Computed values

compound & symmetry & method & ΔE$_{f}$ [eV atom⁻¹] \\
\hline
Ca$_{7}$CoN$_{6}$ & Pbcn, #60 & DFT-r2SCAN & -0.83 \\
KCaAsO$_{4}$ & Cmcm, #63 & DFT-r2SCAN & -2.27 \\